Calculated properties

| formula | symmetry | method | result |
|---|---|---|---|
| orthorhombic CoRu | Pmma, #51 | r²SCAN | formation energy 0.18 eV per atom |
| orthorhombic mercury(I) monofluorophosphate | Ibam, #72 | r²SCAN+rVV10 | magnetic moment 0.00 μB per atom |